PET-MAD-S 1.6 (machine-learned potential) predicts that trigonal Cd3Sb2 in P-3m1 has a C44 of 9.23 GPa, a Poisson's ratio (Voigt–Reuss–Hill average) of 0.410, a speed of sound (longitudinal, polycrystalline) of 2.825 km s⁻¹, a transverse sound velocity v_t of the polycrystalline aggregate of 1.106 km s⁻¹ and a θ_D from elastic constants of 123.8 K. PET-MAD-S 1.6 (machine-learned potential) gives tetragonal SSe2TeZn4 in P-4m2 a C44 of 40.92 GPa, a Poisson's ratio (Voigt–Reuss–Hill average) of 0.283, a speed of sound (longitudinal, polycrystalline) of 4.407 km s⁻¹, a transverse sound velocity v_t of the polycrystalline aggregate of 2.423 km s⁻¹ and a θ_D from elastic constants of 281.7 K. PET-OMAD-S (machine-learned potential) gives tetragonal Cr2V in I4/mmm a C44 of 50.90 GPa, a Poisson's ratio (Voigt–Reuss–Hill average) of 0.359, a speed of sound (longitudinal, polycrystalline) of 6.548 km s⁻¹, a transverse sound velocity v_t of the polycrystalline aggregate of 3.067 km s⁻¹ and a θ_D from elastic constants of 453.8 K. PET-MAD-S 1.6+D3(BJ) (machine-learned potential) gives trigonal Ag2FrRbTe2 in P-3m1 a C44 of 10.95 GPa, a Poisson's ratio (Voigt–Reuss–Hill average) of 0.254, a speed of sound (longitudinal, polycrystalline) of 2.706 km s⁻¹, a transverse sound velocity v_t of the polycrystalline aggregate of 1.555 km s⁻¹ and a θ_D from elastic constants of 155.8 K. EAM (force field) gives tetragonal Mo2NiPdTi8 in I4/mmm (remark: doubtful: the cell is unstable against strain in DFT) a C44 of 84.10 GPa, a Poisson's ratio (Voigt–Reuss–Hill average) of 0.345, a speed of sound (longitudinal, polycrystalline) of 5.720 km s⁻¹, a transverse sound velocity v_t of the polycrystalline aggregate of 2.782 km s⁻¹ and a θ_D from elastic constants of 364.9 K. PET-OMAD-S (machine-learned potential) predicts that rhombohedral Hg2Mg3Se5 in R3m has a C44 of 11.42 GPa, a Poisson's ratio (Voigt–Reuss–Hill average) of 0.379, a speed of sound (longitudinal, polycrystalline) of 3.480 km s⁻¹, a transverse sound velocity v_t of the polycrystalline aggregate of 1.537 km s⁻¹ and a θ_D from elastic constants of 171.8 K. PBEsol predicts that In3AlAs3Sb in R3m has a C44 of 23.32 GPa, a Poisson's ratio (Voigt–Reuss–Hill average) of 0.300, a hardness (Vickers, empirical estimate) of 3.784 GPa, a speed of sound (longitudinal, polycrystalline) of 4.083 km s⁻¹, a transverse sound velocity v_t of the polycrystalline aggregate of 2.184 km s⁻¹ and a θ_D from elastic constants of 238.1 K. SevenNet-l3i5 (machine-learned potential) predicts that tetragonal CaSnTe2 in P4/mmm has a C44 of 10.27 GPa, a Poisson's ratio (Voigt–Reuss–Hill average) of 0.271, a speed of sound (longitudinal, polycrystalline) of 3.300 km s⁻¹, a transverse sound velocity v_t of the polycrystalline aggregate of 1.849 km s⁻¹ and a θ_D from elastic constants of 191.1 K. MACE-MPA-0 (machine-learned potential) predicts that hexagonal AlPdTi in P-62m has a C44 of 61.12 GPa, a Poisson's ratio (Voigt–Reuss–Hill average) of 0.334, a speed of sound (longitudinal, polycrystalline) of 5.520 km s⁻¹, a transverse sound velocity v_t of the polycrystalline aggregate of 2.757 km s⁻¹ and a θ_D from elastic constants of 367.0 K. PET-MAD-S 1.6 (machine-learned potential) predicts that tetragonal BaCu2GaGe in I-4m2 has a C44 of 39.05 GPa, a Poisson's ratio (Voigt–Reuss–Hill average) of 0.267, a speed of sound (longitudinal, polycrystalline) of 3.568 km s⁻¹, a transverse sound velocity v_t of the polycrystalline aggregate of 2.013 km s⁻¹ and a θ_D from elastic constants of 243.3 K. SevenNet-0 (machine-learned potential) predicts that tetragonal B2InLa2N2Ni in P-4m2 has a C44 of 43.69 GPa, a Poisson's ratio (Voigt–Reuss–Hill average) of 0.352, a speed of sound (longitudinal, polycrystalline) of 5.276 km s⁻¹, a transverse sound velocity v_t of the polycrystalline aggregate of 2.522 km s⁻¹ and a θ_D from elastic constants of 350.2 K. PET-MAD-S 1.6 (machine-learned potential) gives tetragonal As2BaSc2 in I4/mmm a C44 of 13.09 GPa, a Poisson's ratio (Voigt–Reuss–Hill average) of 0.314, a speed of sound (longitudinal, polycrystalline) of 4.044 km s⁻¹, a transverse sound velocity v_t of the polycrystalline aggregate of 2.106 km s⁻¹ and a θ_D from elastic constants of 234.5 K.